Computed values

Cd3S2Te (P3m1), (11-20) slab, film thickness 8.5 Å; GGA-PBEsol; electron affinity (EA): 4.19 eV
KSnH (P2_1/m), (010) slab, film thickness 9.2 Å; HLE16; electron affinity (EA): 3.00 eV
ordered AlAs0.25Sb0.75 (P3m1), (11-20) slab, film thickness 10.6 Å; HSE06; electron affinity (EA): 3.72 eV
polar orthorhombic zirconia, (110) slab, film thickness 7.3 Å; LDA; electron affinity (EA): 2.67 eV [expt.: ZrO2 (phase not stated): electron affinity = 2.4 eV]
In5P2As2Sb (Cm), (010) slab, film thickness 4.3 Å; HSE06; electron affinity (EA): 3.30 eV
ZrGe2O6 (P-31m), (10-11) surface, 12.4 Å film; r2SCAN+rVV10; electron affinity (EA): 3.65 eV
Cd3SnSe4 (I-42m), (100) slab, film thickness 15.6 Å; HSE06; electron affinity (EA): 4.81 eV
TlInTiF6 (Cm), (010) slab, film thickness 9.1 Å; HSE06; electron affinity (EA): 3.15 eV
ordered Mg0.5Cd0.5S (Pmmn), (010) slab, film thickness 7.9 Å; SCAN+rVV10; electron affinity (EA): 3.98 eV
Ba2GaSnAs (P2_1/m), (100) slab, film thickness 15.0 Å; HSE06; electron affinity (EA): 2.78 eV
ZnGaNO (Pmc21), (010) surface, 5.6 Å film; HLE17; electron affinity (EA): 4.76 eV
zinc metasilicate (R3m), (11-20) slab, film thickness 6.3 Å; optPBE-vdW; electron affinity (EA): 3.80 eV
TiSn2S6 (R-3), sheet, 2 layers; MVS (remark: doubtful: the cells may differ in a second way, such as a distortion that only some of them made, so their differences needn't come from the stated change); electron affinity (EA): 6.37 eV
double perovskite Ca2ScSbO6, (010) slab, film thickness 5.6 Å; HSE06; electron affinity (EA): 2.37 eV
Mg2PbF6 (P-31m), (10-11) slab, film thickness 10.3 Å; GGA-PBEsol; electron affinity (EA): 2.63 eV
Mg3H4Si2O9 (P31m), sheet, 1 layer; LDA (remark: doubtful); electron affinity (EA): 0.35 eV
In5N2PAs2 (R3m), (11-20) slab, film thickness 5.9 Å; GGA-PBEsol; electron affinity (EA): 4.54 eV
BaSrNCl (R3m), (11-20) slab, film thickness 7.9 Å; r²SCAN; electron affinity (EA): 1.06 eV
SbBO3, sheet; r2SCAN+D3(BJ); electron affinity (EA): 2.03 eV
HfSnPtS6 (P312), 2D slab, layer count 4; rVV10; electron affinity (EA): 5.39 eV
Mg2VI6 (P-31m), 2D slab, layer count 2; LDA; electron affinity (EA): 3.78 eV
BaI4 (P-1), (100) slab, film thickness 5.7 Å; GGA-PBEsol; electron affinity (EA): 4.38 eV
3R-tungsten disulfide (R3m), 2D slab, layer count 2; HSEsol (remark: doubtful); electron affinity (EA): 3.89 eV
Cs3AuGe4 (Pmmn), (100) surface, 14.2 Å film; HSE06; electron affinity (EA): 1.82 eV